First-principles data

Task: estimate the r2SCAN result for TaNb14Au in P4/mmm.
Answer: reflectance at 450 nm 55 %, reflectance at 550 nm 66 %, reflectance at 633 nm 68 % and reflectance at 650 nm 68 %

Q: What does r2SCAN give for YCuAgAl in F-43m, no. 216?
A: The reflectance at 450 nm is 46 %, the reflectance at 550 nm is 57 %, the reflectance at 633 nm is 47 % and the reflectance at 650 nm is 48 %.